Simulation summary

With r²SCAN, we obtain for the Σ11 (332)[1-10] symmetric tilt grain boundary in rock-salt TiC a shortest C-C distance of 1.34 Å, a shortest C-Ti distance of 2.00 Å and a shortest Ti-Ti distance of 2.86 Å. Calculations on the Σ75 (7-51)[11-2] symmetric tilt grain boundary in diamond-cubic C with r²SCAN yield a shortest C-C distance of 1.48 Å.